{"formula": "clean Si(100) surface with the p(2×2) buckled-dimer reconstruction", "case": "one impact of a neutral 25 eV Xe atom, at normal incidence, aiming point 0.1 Å from the highest Si atom, line of incidence 0.10 Å from surface Si and 1.82 Å from Si at a depth of 1.4 Å, substrate at 0 K", "xc": "PBEsol on r²SCAN geometries", "remark": "not checked against measurements; the slab is thin for this impact; not converged with the k-mesh; one trajectory, not a mean", "lasting energy change (of the relaxed slab and whatever left it, at rest, over the untouched slab and the free projectile) [eV]": 4.31}
{"formula": "β-Si3N4(0001) slab carrying 6.0 OH and 6.0 NH per square nanometer", "case": "one impact of a neutral 50 eV Ar atom, incident along the normal, on a line that passes 1.51 Å from H 1.1 Å above the top and 0.44 Å from H 0.5 Å above the top, slab at 0 K", "xc": "RPBE on r²SCAN geometries", "remark": "not checked against measurements; a longer run might end differently; one trajectory, not a mean", "lasting energy change (of the relaxed slab and whatever left it, at rest, over the untouched slab and the free projectile) [eV]": 3.96}
{"formula": "bare Mo(110) surface", "case": "one impact of a neutral 5 eV Cl atom, normal incidence, impact line 0.87 Å from a top Mo atom and 0.84 Å from another Mo atom 2.1 Å below the top, slab at 0 K", "xc": "r²SCAN+rVV10 on r²SCAN geometries", "remark": "not checked against measurements; one trajectory, not a mean", "lasting energy change (of the relaxed slab holding the Cl and whatever left it, at rest, over the untouched slab and the free projectile) [eV]": -4.51}
{"formula": "bare amorphous Al2O3", "case": "one impact of a neutral 35 eV Ar atom, along the normal, targeting a point 0.1 Å from the highest Al, on a line 0.10 Å from Al 0.5 Å below the top and 1.69 Å from O at the top, slab at 0 K", "xc": "RPBE on r²SCAN geometries", "remark": "not checked against measurements; one trajectory, not a mean; a learned potential made the glass", "lasting energy change (of the relaxed slab and whatever left it, at rest, over the untouched slab and the free projectile) [eV]": 0.29}
{"formula": "self-standing graphene sheet", "case": "one impact of a neutral 50 eV Ar atom, normal incidence, impact line 1.10 Å from one top C atom and 1.11 Å from another top C atom, slab at 0 K", "xc": "r²SCAN+rVV10 on r²SCAN geometries", "remark": "not checked against measurements; a longer run might end differently; one trajectory, not a mean", "lasting energy change (of the relaxed slab and whatever left it, at rest, over the untouched slab and the free projectile) [eV]": 8.47}
{"formula": "amorphous SiO2 with 1.4 free OH groups per nm²", "case": "one impact of a neutral 25 eV Ne atom, normal incidence, impact line 0.34 Å from an O atom 0.6 Å below the top and 1.46 Å from a Si atom 1.2 Å below the top, slab at 0 K", "xc": "RPBE on r²SCAN geometries", "remark": "not checked against measurements; one trajectory, not a mean; a learned potential made the glass", "lasting energy change (of the relaxed slab and whatever left it, at rest, over the untouched slab and the free projectile) [eV]": 1.76}
{"formula": "fluorinated monoclinic HfO2(-111) surface with 18.3 F atoms per nm²", "case": "one impact of a neutral 75 eV Ar atom, vertical incidence, aimed 0.1 Å from the highest Hf, line passing 0.54 Å from an F at z = +1.8 Å and 0.10 Å from an Hf at z = 0 (z up from the top), slab 0 K", "xc": "PBEsol on r²SCAN geometries", "remark": "not checked against measurements; one trajectory, not a mean", "lasting energy change (of the relaxed slab and whatever left it, at rest, over the untouched slab and the free projectile) [eV]": 7.79}